Calculated properties

[MACE-MPA-0 (machine-learned potential)] orthorhombic Ag2SrBaAsSb (Imm2, #44): transverse speed of sound in a polycrystal = 1.995 km/s, elastic Debye temperature = 215.4 K
[HSE06] monoclinic Ag3PdSc3O8 (C2/m, #12): theoretical widest gap near the Fermi level = 2.403 eV, theoretical gap between filled and empty levels = 2.403 eV
[r²SCAN] rhombohedral Zn3CdTe4 (R3m, #160), (11-20) slab, 4.4 Å thin film: ionization energy = 5.6 eV
[optB88-vdW] cubic SnAuYCa (F-43m, #216), (110) slab, 10.3 Å thin film (remark: doubtful): density of states within about 0.2 eV of the Fermi level = 0.309 states/eV per atom
[HSE06] Ca3IrNi6B2 (C2/m): density of states within about 0.4 eV of the Fermi level = 0.344 states/eV per atom
[HSE06] ThCr2Si2-type Ir2TbSi2, (100) slab, 8.1 Å thin film: work function = 4.4 eV
[HSE06] monoclinic B8C4Se3S (C2, #5): median energy of the optical transitions = 8.141 eV, energy of mixing from B2CS and B2CSe in the I-42d structure = 11.35 meV/atom
[HSE06] alpha-Cr2Ti, Sc-for-Ti substitution, 1 out of 8: density of states within about 0.4 eV of the Fermi level = 0.451 states/eV per atom
[HSEsol] monoclinic SnAg2Sc2S6 (C2/m, #12): theoretical smallest direct gap = 1.697 eV, hole mass (harmonic mean over directions) = 0.663 m_e
[HSE06] rhombohedral Hg3Cd2S2Te3 (R3m, #160), (11-20) slab, 8.8 Å thin film (remark: doubtful: it includes the strain energy of another functional's geometry): surface energy = 0.1 J/m2
[PBEsol] tetragonal Pb2Pd (I4/mcm, #140): energy of formation = -0.2 eV/atom
[HSE06] Ba2Pd6AlB (C2/m), neutral Al-on-Pd antisite, 30-atom cell: density of states within about 0.4 eV of the Fermi level = 0.311 states/eV per atom
[PET-OMat-S (machine-learned potential)] NbWMo3 (I4mm): energy of formation = -0.1 eV/atom
[r²SCAN] monoclinic V2Hf3S10 (C2/m, #12), freestanding sheet, layer number N = 1: work function = 6.3 eV
[PBEsol] cubic ReEuBa2O6 (Fm-3m, #225), (110) slab, 6.0 Å thin film (remark: not the ground state): mean distance to the nearest neighbour = 2.090 Å, distance between the film's outermost nuclei = 4.803 Å, shortest distance between two atoms = 1.796 Å
[r2SCAN+SOC] orthorhombic Ni5ZrB2 (Immm, #71), (100) slab, 6.7 Å thin film (remark: doubtful: it includes the strain energy of another functional's geometry): surface energy = 2.6 J/m2
[HSE06] trigonal AlPd6La2 (P-3m1, #164) (remark: doubtful: it includes the strain energy of another functional's geometry): energy of formation = -1.0 eV/atom
[r2SCAN+rVV10] hexagonal GaMg (P-6m2, #187), In-for-Ga substitution, 1 out of 18 (remark: doubtful): density of states within about 0.4 eV of the Fermi level = 0.317 states/eV per atom
[AM05] orthorhombic AgAuLa2Mg4 (Amm2, #38), Al-for-Mg substitution (next to 2 Ag, 1 Au, 5 La and 4 Mg), 1 out of 16 (remark: doubtful: it includes the strain energy of another functional's geometry): substitution energy = -0.2 eV
[PBEsol+U] orthorhombic CuCa2O3 (Immm, #71), H-for-O substitution (next to 1 Cu), 16.7% H-doped (remark: doubtful: the average over energy may be far from the value at the Fermi level itself, and can even change the other way): density of states within about 0.4 eV of the Fermi level = 0.235 states/eV per atom
[r²SCAN] orthorhombic Ga4Pd3CuY3 (Imm2, #44): volume = 19 Å³/atom
[PBEsol] tetragonal CuPdPtFe (I-4m2, #119), Pb-for-Pd substitution, 1 out of 8: density of states within about 0.4 eV of the Fermi level = 0.621 states/eV per atom, spin polarisation near the Fermi level = -51.62 %, largest spin moment on one atom = 3.171 μB
[r2SCAN+rVV10] Ru3Rh2CoAl6 (Immm), (001) surface, 6.3 Å film: surface energy = 2.6 J/m2
[BLYP] tetragonal RhTa2Zr2 (I4/mmm, #139), (110) slab, 9.4 Å thin film (remark: doubtful: it includes the strain energy of another functional's geometry): surface energy = 1.4 J/m2
[r²SCAN] Gd3InO6 (Cmc21), neutral In-on-Gd antisite (site 1 of 2), 40-atom cell, from the pure elements (remark: doubtful: it includes the strain energy of another functional's geometry): defect formation energy = 5.6 eV
[PBEsol] monoclinic Al8Mo3 (C2/m, #12), vanadium-for-Mo substitution (11-fold site), 1 out of 9: substitution energy = 0.6 eV
[HSE06+D3(BJ)] YClBr2 (C2/m), sheet, 5 layers: electron affinity = 3.2 eV
[EV93] monoclinic Pt2HfSe3Te3 (Cm, #8), freestanding sheet, layer number N = 1 (remark: doubtful): electron affinity = 4.0 eV
[OFR2] tetragonal GaAuZr4 (P4/mcc, #124), neutral Au-on-Zr antisite defect, supercell of 24 atoms: density of states within about 0.4 eV of the Fermi level = 1.043 states/eV per atom
[r²SCAN] Ga3Al3P4As2 (P3m1), neutral Ga vacancy (site 1 of 3), 48-atom cell (remark: doubtful: the moment doesn't fit the electron count, so bands are partly filled on this k-mesh): net spin moment of the cell = 1.222 μB, largest spin moment on one atom = 0.385 μB
[HSE06] Ga4SiO8 (C2/m): volume = 10 Å³/atom
[HSE06] CaIrP, (100) film, about 8 Å thick (on the ordered crystal's own axes), with Sr for the outermost Ca: net moment = 0.0 μB/atom